Simulation summary

Compound; Space group; System; Method; Result
Ge4La3Pt2; C2/m, monoclinic; -; HSE06; formation energy per atom -1.1 eV per atom
AuIn2Ni (10-10); P-3m1, trigonal; 3.6 Å film; PBEsol+DMFT; "largest paramagnetic-state d-shell local moment at long times 0.100 μ_B; max. d-shell μ_inst 0.955 μ_B; quasi-particle mass in units of the bare band mass 1.193"